Calculations on N_O-Ta_Hf in ordered Hf0.5Zr0.5O2 (Pc, monoclinic) (polar orthorhombic phase, Hf and Zr in alternate (001) planes, charge +1, spin 1/2, on the O site with 2 Hf and 1 Zr at a mean 2.11 Å, about C1 symmetry, nucleus: N with 1 Ta at 2.00 Å, 1 Hf at 2.25 Å and 1 Zr at 2.28 Å, part of the defect and with the most spin) with hybrid DFT (HSE06) (remark: this charge is never the stable one) yield a net p-electron spin within the atom's projector augmented-wave sphere of 0.525 electrons.
Calculations on Mg_Hf-Cu_i in monoclinic hafnium oxide (charge +2, spin 1/2, about C1 symmetry, nucleus: O with 1 Cu at 1.81 Å, 2 Hf at 2.17 to 2.27 Å and 1 Mg at 2.23 Å, 2.71 Å from the atom with the most spin) with hybrid DFT (HSE06) yield a net p-electron spin within the atom's projector augmented-wave sphere of 0.042 electrons.